PBEsol predicts that BaSe2S (#113) has a hole mass (harmonic mean over directions) of 0.744 m_e, a shear modulus (Hill average) of 20.88 GPa, a Young's modulus (Hill average) of 52.48 GPa, an elastic constant C11 of 53.75 GPa and an elastic constant C12 of 34.15 GPa.
EV93 predicts that LiCaAs (#194) has a hole mass (harmonic mean over directions) of 0.247 m_e.